| Formula | Space group | System | Method | Surface energy γ [J/m2] |
|---|---|---|---|---|
| ZnZr | Pm-3m | (310) facet | r²SCAN+rVV10 | 2.2 |
| Zn2PbSiN4 | Pmn21 | (010) facet | r2SCAN meta-GGA | 1.1 |
| Ga2Fe5Si | P4/mmm | (111) facet | r2SCAN meta-GGA | 1.6 |
| Nb8Os | I4/mmm | (211) surface | r2SCAN meta-GGA | 2.6 |
| CuAu-ordered Ga0.5Al0.5As | P-4m2 | (112) facet | r²SCAN+rVV10 | 0.9 |
| ZrRh3B | Pm-3m | (221) surface | r2SCAN meta-GGA | 2.4 |
| elpasolite-type GaNaK2F6 | - | (210) facet | r2SCAN meta-GGA | 0.6 |
| In3Zr5C | P63/mcm | (10-10) facet | r2SCAN meta-GGA | 1.4 |